At the vdW-DF2 level, TaF₅ adsorbed on Ru(0001)-(2×2)-O with 0.25 ML O in hcp hollows (intact molecule, surface coverage 0.99 nm^-2) shows a shortest adsorbate–surface Ta–O distance of 2.14 Å.

At the r²SCAN+rVV10 level, Ta(OEt)5 adsorbed on hydroxylated α-Al2O3(0001), with 15.3 bridging OH per nm² (intact molecule, surface coverage 0.73 nm^-2) shows a shortest adsorbate–surface Ta–O distance of 2.18 Å, a length of the shortest O-H···O H-bond, measured from the surface H atom to the acceptor of 1.79 Å, a largest change in d(Ta–O) from the free to the adsorbed molecule of 0.068 Å and a largest change in d(C–O) from the free to the adsorbed molecule of 0.013 Å.